wurtzite GaN (space group P63mc), Na on Ga's site, charge -1, spin 1/2, about Cs symmetry, nucleus: Ga with 4 N at 1.93 to 1.94 Å, 1.94 Å from the atom with the most spin, mean of 2 alike | DD-PBE0 on HSE06 geometries | e²qQ/h for ⁶⁹Ga: 14.5 MHz | site spin magnetisation (Voronoi-cell integration): -0.006 electrons